Computed values

| Formula | Symmetry | Case | Method | Remark | Result |
|---|---|---|---|---|---|
| ordered In$_{0.25}$Ga$_{0.25}$Al$_{0.5}$P | Pm | -0.75% uniaxial strain along [010] | GFN1-xTB (tight binding) | - | energy relative to the unstrained structure 0.374 meV per atom; σ (uniaxial, tension positive) -0.712 GPa |
| intermetallic Ru$_{2}$Cu$_{5}$Al$_{5}$ | R3 | +2% biaxial strain in the (0001) plane | PET-OMat-S (machine-learned potential) | - | energy relative to the unstrained structure 7.202 meV per atom; direction-averaged in-plane stress σ$_{ip}$ (positive for tension) 3.959 GPa |
| As2 Ge1 K1 Na1 | Ima2 | -0.5% biaxial strain in the (001) plane | WC | - | energy relative to the unstrained structure 0.219 meV per atom; direction-averaged in-plane stress σ$_{ip}$ (positive for tension) -0.259 GPa |
| rubidium aluminate (RbAlO$_{2}$) | Fd-3m | +1.6% biaxial strain in the (111) plane, other dimensions held | PBEsol | - | energy relative to the unstrained structure 5.738 meV per atom; direction-averaged in-plane stress σ$_{ip}$ (positive for tension) 3.577 GPa |
| Ga3AlP2As2 | Cm | +1.5% uniaxial strain along [001], other dimensions held | GFN1-xTB (tight binding) | - | energy relative to the unstrained structure 1.702 meV per atom; σ (uniaxial, tension positive) 1.610 GPa |
| hexagonal Mg2Ni | P6222 | +1.2% biaxial strain in the (10-10) plane | PET-OMAD-S (machine-learned potential) | - | energy relative to the unstrained structure 1.845 meV per atom; direction-averaged in-plane stress σ$_{ip}$ (positive for tension) 1.465 GPa |
| Cs2CuInBr6 | I4/mmm | +1.5% biaxial strain in the (110) plane | PET-OMat-S (machine-learned potential) | - | energy relative to the unstrained structure 1.305 meV per atom; direction-averaged in-plane stress σ$_{ip}$ (positive for tension) 0.377 GPa |
| Ga3AlN4 | R-3m | -0.75% biaxial strain in the (0001) plane | PET-OMat-S (machine-learned potential) | - | energy relative to the unstrained structure 1.839 meV per atom; direction-averaged in-plane stress σ$_{ip}$ (positive for tension) -4.208 GPa |
| ordered Si$_{0.5}$Ge$_{0.2}$Sn$_{0.3}$ | Cm | +2% biaxial strain in the (001) plane | GFN1-xTB (tight binding) | - | energy relative to the unstrained structure 6.142 meV per atom; direction-averaged in-plane stress σ$_{ip}$ (positive for tension) 1.938 GPa |
| ordered ScIn$_{0.5}$Ga$_{0.5}$O$_{3}$ | R3 | +3% uniaxial strain along [1-100] | PET-OMAD-S (machine-learned potential) | - | energy relative to the unstrained structure 5.993 meV per atom; σ (uniaxial, tension positive) 5.683 GPa |
| intermetallic Nb$_{2}$Mo$_{5}$ | Fmmm | -2% uniaxial strain along [100] | CHGNet 0.3.0 (machine-learned potential) | - | energy relative to the unstrained structure 2.981 meV per atom; σ (uniaxial, tension positive) -3.121 GPa |
| ordered Ta$_{0.5}$Nb$_{0.5}$Si$_{0.75}$Ge$_{0.25}$ | Pm | +0.75% biaxial strain in the (001) plane | PET-OMat-S (machine-learned potential) | - | energy relative to the unstrained structure 0.725 meV per atom; direction-averaged in-plane stress σ$_{ip}$ (positive for tension) 0.944 GPa |
| beta-cuprous chloride | - | +1% biaxial strain in the (0001) plane | revPBE | - | energy relative to the unstrained structure 0.640 meV per atom; direction-averaged in-plane stress σ$_{ip}$ (positive for tension) 0.611 GPa |
| silver antimonide Ag$_{3}$Sb | Pmm2 | +0.5% biaxial strain in the (001) plane | PBEsol | doubtful | energy relative to the unstrained structure 0.358 meV per atom |
| sodium platinum oxide Na$_{2}$PtO$_{2}$ | Immm | +2.4% biaxial strain in the (001) plane | PET-OMAD-S (machine-learned potential) | - | energy relative to the unstrained structure 8.612 meV per atom; direction-averaged in-plane stress σ$_{ip}$ (positive for tension) 4.146 GPa |
| w-boron nitride | - | +1% biaxial strain in the (11-20) plane | non-SCC DFTB (tight binding) | - | energy relative to the unstrained structure 2.768 meV per atom; direction-averaged in-plane stress σ$_{ip}$ (positive for tension) 6.786 GPa |
| YSc2N3 | Immm | -0.5% uniaxial strain along [100] | SevenNet-l3i5 (machine-learned potential) | - | energy relative to the unstrained structure 0.304 meV per atom; σ (uniaxial, tension positive) -1.535 GPa |
| ordered Si$_{0.5}$Ge$_{0.25}$Sn$_{0.25}$ | P-4m2 | -1% biaxial strain in the (001) plane | LDA | - | energy relative to the unstrained structure 1.932 meV per atom; direction-averaged in-plane stress σ$_{ip}$ (positive for tension) -1.316 GPa |
| beta-yttrium pyrosilicate | C2/m | -0.8% biaxial strain in the (100) plane | MACE-MPA-0+D3(BJ) (machine-learned potential) | - | energy relative to the unstrained structure 0.942 meV per atom; direction-averaged in-plane stress σ$_{ip}$ (positive for tension) -1.434 GPa |
| lithium silver chloride LiAg$_{3}$Cl$_{4}$ | P-43m | -2% biaxial strain in the (001) plane | GFN1-xTB (tight binding) | - | energy relative to the unstrained structure 1.013 meV per atom; direction-averaged in-plane stress σ$_{ip}$ (positive for tension) -0.324 GPa |
| tantala (Ta$_{2}$O$_{5}$) | Pmmn | +1.5% uniaxial strain along [001] | PBEsol | - | energy relative to the unstrained structure 3.046 meV per atom; σ (uniaxial, tension positive) 4.686 GPa |
| scandium indium nitride Sc$_{2}$InN$_{3}$ | P4/mmm | +1.5% uniaxial strain along [001] | MACE-MPA-0 (machine-learned potential) | - | energy relative to the unstrained structure 2.103 meV per atom; σ (uniaxial, tension positive) 3.630 GPa |
| iridium platinum silicide IrPtSi$_{2}$ | Pmn2$_{1}$ | +1% uniaxial strain along [100] | PET-OMAD-S (machine-learned potential) | - | energy relative to the unstrained structure 0.584 meV per atom; σ (uniaxial, tension positive) 1.314 GPa |
| gamma-InSe | R3m | +2% uniaxial strain along [11-20], other dimensions held | PBE+D3 | - | energy relative to the unstrained structure 2.294 meV per atom; σ (uniaxial, tension positive) 1.195 GPa |
| Pb1 S1 Sn1 Te1 | R3m | +2.4% biaxial strain in the (0001) plane, other dimensions held | PBE | - | energy relative to the unstrained structure 9.875 meV per atom; direction-averaged in-plane stress σ$_{ip}$ (positive for tension) 2.055 GPa |
| ordered WSe$_{1.25}$Te$_{0.75}$ | P3m1 | -1.5% biaxial strain in the (0001) plane | PBE+D3(BJ) | - | energy relative to the unstrained structure 6.476 meV per atom; direction-averaged in-plane stress σ$_{ip}$ (positive for tension) -3.254 GPa |
| wurtzite GaN | P63mc | +3.6% biaxial strain in the (0001) plane | GFN1-xTB (tight binding) | - | energy relative to the unstrained structure 20.81 meV per atom; direction-averaged in-plane stress σ$_{ip}$ (positive for tension) 6.675 GPa |
| Cu4 O1 S1 | P-43m | +2% uniaxial strain along [111], other dimensions held | PET-OMAD-S+D3(BJ) (machine-learned potential) | - | energy relative to the unstrained structure 1.727 meV per atom; σ (uniaxial, tension positive) 1.613 GPa |
| bismuth iron aluminum oxide Bi$_{2}$FeAlO$_{6}$ | R3 | +2% biaxial strain in the (0001) plane | PBEsol | not the ground state; doubtful | energy relative to the unstrained structure 9.622 meV per atom |
| Al1 B1 Ga2 P4 | Pm | -3% biaxial strain in the (001) plane | PBEsol | - | energy relative to the unstrained structure 22.83 meV per atom; direction-averaged in-plane stress σ$_{ip}$ (positive for tension) -7.051 GPa |
| ordered GaP$_{0.2}$As$_{0.8}$ | R3m | +2% biaxial strain in the (0001) plane | CHGNet 0.3.0 (machine-learned potential) | - | energy relative to the unstrained structure 3.555 meV per atom; direction-averaged in-plane stress σ$_{ip}$ (positive for tension) 1.024 GPa |
| chalcopyrite silver aluminium selenide | I-42d | -4.5% biaxial strain in the (100) plane, other dimensions held | PBE | - | energy relative to the unstrained structure 39.96 meV per atom; direction-averaged in-plane stress σ$_{ip}$ (positive for tension) -6.202 GPa |